Formula; Symmetry; System; Functional; Remark; Result
MgIn2; Cm; (010) surface, 6.7 Å film; HSEsol; doubtful: it includes the strain energy of another functional's geometry; specific surface energy 0.6 J m-2
NiCu2Zn3; #164; V_Zn× (next to 5 Cu and 3 Ni), 36-site supercell; r2SCAN+rVV10; -; electronic density of states near the Fermi level (within about 0.4 eV) 0.355 states/eV per atom